DFT results

Mo2C (Pbcn, #60), molybdenum-site tantalum by r²SCAN -> Bader charge of Ta 1.34 e, magnetic moment of Ta 0 μB, relaxation volume 1.9 Å³, shortest Ta-C distance 2.13 Å
clean Si-Co-Si trilayer-terminated CoSi2(111), Cl atom (in Cl3Ta; bonded to Ta, and to Co and Si of the surface) of reacted TaCl5 (split into Cl3Ta (on Co and Si), Cl (on Si) and Cl (on Co and Si)), coverage 0.91 per nm² by r²SCAN ΔSCF on r²SCAN+rVV10 geometries (remark: not checked against measurements; other products may be lower) -> core-level Cl 2p3/2 binding-energy shift (relative to Cl bonded to Ta in gaseous TaCl5, a mean over 5 such atoms, after adding the adsorbate-free surface's work function) -1.31 eV, initial-state part of the Cl 2p3/2 shift (relative to Cl bonded to Ta in gaseous TaCl5, a mean over 5 such atoms, after adding the adsorbate-free surface's work function) 1.33 eV, final-state (screening) part of the Cl 2p3/2 shift (relative to Cl bonded to Ta in gaseous TaCl5, a mean over 5 such atoms, after adding the adsorbate-free surface's work function) -2.64 eV
rhombohedral LaAlO3 (R-3c), Ta on La's site, with the pure elements as reservoirs by HSE06 (remark: a hybrid suits this metal reservoir poorly; not checked against measurements) -> formation energy with Fermi level in mid gap 4.44 eV, most stable charge with Fermi level in mid gap 2 e, formation energy with Fermi level at valence band top (charge +2) -1.04 eV, formation energy with Fermi level at valence band top (charge +1) 2.48 eV, formation energy with Fermi level at valence band top (charge 0) 6.59 eV, formation energy with Fermi level at valence band top (charge -1) 11.81 eV
HfZrO4 (Pc, #7), oxygen-site nitrogen paired with zirconium-site yttrium, polar orthorhombic phase, Hf and Zr in alternate (001) planes, charge +2, on the O site with 2 Hf at 2.04 to 2.13 Å and 1 Zr at 2.17 Å by r²SCAN (remark: such values missed their lab check) -> initial-state O 1s binding-energy shift from the perfect crystal (one atom 2.2 Å from the defect's centre) 2.65 eV, initial-state O 1s binding-energy shift from the perfect crystal (one atom 2.3 Å from the defect's centre) 0.43 eV, initial-state O 1s binding-energy shift from the perfect crystal (one atom 2.5 Å from the defect's centre) 0.06 eV, initial-state O 1s binding-energy shift from the perfect crystal (one atom 2.6 Å from the defect's centre) 0.54 eV, initial-state O 1s binding-energy shift from the perfect crystal (one atom 2.8 Å from the defect's centre, the lower in value of 2 sorts there) -0.02 eV, initial-state O 1s binding-energy shift from the perfect crystal (one atom 2.8 Å from the defect's centre, the higher in value of 2 sorts there) 2.55 eV
OH added to a Si dangling bond backed by two N and one O, near the interface between Si2N2O and the (001) face of Si, 3.4 Å into the amorphous Si2N2O from interface 2 by r²SCAN (remark: one site in one model; the site was built around H, so may be tight; a lower structure may be missing; the passivant also bonds to other atoms; not checked against measurements) -> passivation reaction energy (negative if exothermic) exchanging atoms with O2 molecules and H2 molecules (Fermi level at mid-gap of Si) -3.38 eV, passivation reaction energy (negative if exothermic) from H2O, releasing 1/2 H2 (Fermi level at mid-gap of Si) -0.90 eV
Q³ α-cristobalite SiO2(101) surface (4.9 SiOH nm⁻²), band of the Si-O stretch of OH bonded to Si (mixed with the bend of OH bonded to Si; motion of the slab's own bonds; 5 modes per cell) at the reacting site before the step O-H* + Hf(MeCp)2Me(OMe) → O-Hf(MeCp)Me(OMe)* + MeCpH, 1.6 nm² cell by PBEsol (remark: not checked against measurements; rough, from few k-points) -> infrared intensity (per cell, summed over both in-plane directions) 610 km/mol
3C-SiC (F-43m, #216), silicon-site platinum, net spin 2 μB at charge 0 and 3 μB at charge -1 by HISS (remark: the spin is unsure; the carrier changes its orbital on the way; such barriers missed their lab check, and real ones can be far lower) -> classical capture barrier from the configuration-coordinate curves (electron capture at charge 0) 0.14 eV, Marcus capture barrier (electron capture at charge 0) 0.17 eV, Marcus capture barrier (hole capture at charge -1) 2.09 eV
AlSb (F-43m, #216), Al PKA, bonded to 4 Sb, 144-atom cell at 0 K, kicked along [0.27 -0.77 1], 48° from pointing at a bonded neighbour, on a line that passes 1.1 Å from the Al atom 4.2 Å ahead by r²SCAN molecular dynamics -> farthest excursion of the struck atom (after a recoil of 6.91 eV) 3.62 Å, farthest excursion of the struck atom (after a recoil of 8.29 eV) 5.63 Å, farthest excursion of the struck atom (after a recoil of 9.09 eV) 5.77 Å, farthest excursion of the struck atom (after a recoil of 9.95 eV) 5.87 Å
NbN (P-6m2, #187), Ti_i migration by RPBE on r²SCAN geometries (remark: not checked against measurements; a lower path may be missing) -> migration barrier (along [001]) 1.64 eV, upper bound on the migration barrier (in all three dimensions) 1.93 eV, solution energy at the highest saddle (against bulk Ti) 10.63 eV
near-interface Si vacancy at nitrided SiO2 on the polar faces of 4H-SiC, 3.8 Å into the 4H-SiC from interface 2, the C face, (000-1), of 4H-SiC against nitrided SiO2, at a site bonded to 4 C by HSE06 (remark: one site in one model; the defect moves or rebonds away from this site; its rebonding leaves an atom further out short of a bond; this method missed its lab check) -> transition level above valence band of 4H-SiC (+2/+1) 1.22 eV, transition level below conduction band of 4H-SiC (+2/+1) 1.92 eV, transition level above valence band of amorphous SiO2 (+2/+1) 3.53 eV, transition level below conduction band of amorphous SiO2 (+2/+1) 3.94 eV, transition level above valence band of 4H-SiC (+1/-1) 2.09 eV, transition level below conduction band of 4H-SiC (+1/-1) 1.05 eV
Ba-site co-substituted BaZrO3 perovskite (1 Bi + 1 Li, 8-f.u. cell), lowest arrangement found, stress-free, space group P4mm by r²SCAN+rVV10 (remark: not checked against measurements) -> effective coordination number of Bi 4, largest displacement of Bi from its ideal site 0.69 Å, mean bond length of Li 2.132 Å, shortest bond of Li 2.132 Å, effective coordination number of Li 4, largest displacement of Li from its ideal site 1.27 Å
Ga vacancy with added 3 H near the interface of Si3N4 on the polar faces of Al0.25Ga0.75N, 3.2 Å into the Al0.25Ga0.75N from interface 1, the metal face, (0001), of Al0.25Ga0.75N against Si3N4 by HSE06 (remark: one site in one model) -> net spin moment (charge state 0) 0.00 μB
tetragonal (P42/nmc) HfO2 with Nd on 6.25% of the cation sites and compensating vacancies on 1.56% of the O sites, clamped to the polar phase's (111) plane at +2% biaxial strain, in its own lowest orientation, one quasi-random Hf30Nd2O63 cell by HSE06 on r²SCAN+rVV10 geometries (remark: the same calculation in r2SCAN+rVV10 missed its lab check; the tetragonal cell is distorted, and is tetragonal only on average) -> energy relative to the polar Pca21 film 9.7 meV per formula unit
isolated Ni atom on bare Si(100) with tilted surface dimers in p(2×2) order by r²SCAN+rVV10 (remark: the adatom is metastable, as it's lower once it enters or rearranges the surface; it lies within the top layers, so is no ordinary adatom) -> distance to the nearest Si atom (at its lowest site) 2.21 Å, height above the clean surface's outermost atom (at its lowest site) -0.68 Å, Bader charge (at its lowest site) -0.67 e, magnitude of its Hirshfeld spin moment (at its lowest site) 0.00 μB
InGaZnO4 (P2/m, #10), gallium-site silicon paired with a missing gallium atom, with its cations ordered, net spin 1 μB at charge +1 and 0 μB at charge 0 by HSE06 (remark: one charge is never the lowest (negative U)) -> transition level above valence band (+1/0) 1.61 eV, transition level below conduction band (+1/0) 1.40 eV
interstitial oxygen close to the interface of SiO2 with the (001) face of silicon (model 3), 2.4 Å into the amorphous SiO2 from interface 1, bonded to 2 Si at charge 0, bonded to 2 Si at charge -2 by HSE06 (remark: one site in one model; shallow levels aren't counted; the defect moves or rebonds away from this site; its depth differs with its charge) -> stable charge with the Fermi level at the VBM of Si 0.00 e, stable charge with the Fermi level at the CBM of Si -2 e
reaction SiF4* → SiF3* + F* on Si-terminated MnP-type RhSi(011) (axes b < a < c) precovered with 15.2 Si per nm², 1.58 nm² cell by rev-vdW-DF2 (remark: this method missed its lab check on clean surfaces' barriers) -> activation barrier from the adsorbed reactant 0.83 eV, reverse activation barrier from the separately adsorbed products 1.54 eV, energy of the transition state relative to the gas-phase reactant 0.58 eV
MoP (P-6m2, #187), molybdenum-site tin, rich limits set by the pure elements or spontaneous vacancies, ignoring other compounds by PBEsol on r²SCAN geometries (remark: not checked against measurements) -> solution energy (Mo-rich, Sn from bulk Sn) 4.97 eV, solution energy (P-rich, Sn from bulk Sn) 3.45 eV
the reaction Ir(EtCp)(chd)* → Ir(chd)* + (EtCp)* on Ir(111) precovered with 5.0 O per nm², 1.61 nm² cell, chd: 1,3-cyclohexadiene by optB88-vdW//rev-vdW-DF2 (remark: the same calculation in rev-vdW-DF2 missed its lab check on clean surfaces' barriers; an adsorbed state may be short-lived; DFT didn't follow the whole path) -> activation barrier from the adsorbed reactant 0.96 eV
monoclinic HfO2(010) film with Mo(110) top and bottom electrodes and 5.6 × 10¹⁴ cm⁻² of extra oxygen, Hf atom (bonded to 5 O at 1.99 to 2.41 Å and 1 Mo at 3.44 Å; 2.0 Å from the defect's centre; 2.6 Å into the monoclinic HfO2(010) from the electrode's outer plane) at an O vacancy (1.7 Å into the monoclinic HfO2(010) from the electrode's outer plane) in a stack by LAK ΔSCF on r²SCAN geometries (remark: atoms' shifts narrowly missed their lab check; one small model of the interface; a final state screened by an electron from the metal, up to 1 eV under the poorly screened one; the oxide's binding energies are probably too high) -> difference of the Hf 4f binding energy from that of gaseous HfF4 (the solid's counted from the Fermi level, and the gas's from the vacuum level) -9.12 eV
gas-phase ligand exchange between Ta(CH3O)5 and Si2H6 to form TaH(CH3O)4 and CH3OSiH2SiH3 by PBE0-D3(BJ)//ωB97X-D3(BJ) (remark: not checked against measurements; the saddle lies below the separated products) -> activation enthalpy at 298 K (from separated reactants, singlet path) 21.1 kJ/mol
vdW stack of 4 MoS2 layers in AbA-BaB-AcA-CaC registry, sites lettered from the bottom, anions in capitals by rev-vdW-DF2 (remark: not checked against measurements; this method probably binds layers somewhat too strongly) -> interlayer binding energy (per interface) 22.73 meV/Å²
BN (F-43m, #216), boron-site magnesium paired with a missing nitrogen atom, in its lowest form at each charge by DD-r²SCAN (remark: not checked against measurements) -> lowest principal value of the elastic dipole (positive if it expands the crystal) (charge -1, Fermi level at the valence band top) 8.8 eV, middle principal value of the elastic dipole (positive if it expands the crystal) (charge -1, Fermi level at the valence band top) 9.1 eV, highest principal value of the elastic dipole (positive if it expands the crystal) (charge -1, Fermi level at the valence band top) 29.0 eV
zinc-blende GaP (F-43m), Si on Ga's site next to a vacancy of Ga, charge -1, spin 1/2, about C1 symmetry, nucleus: P with 3 Ga at 2.32 to 2.34 Å, 3.6 Å from the atom with the most spin by DD-PBE0 on HSE06 geometries -> net spin on the atom (in its Voronoi cell) 0.083 electrons